Task: estimate the HSE result for a neutral In-site vacancy (V_In) (next to 4 P) in Ga4In3P3As4 in R3m (42 atoms per supercell).
Answer: theoretical energy gap between occupied and unoccupied states 0.000 eV and largest local spin magnetic moment μ_spin 0.336 μB

Q: What does GGA-PBEsol give for the (110) facet of ZnAuY2 in Fm-3m (10.0 Å thick layer)?
A: The work function is 3.48 eV.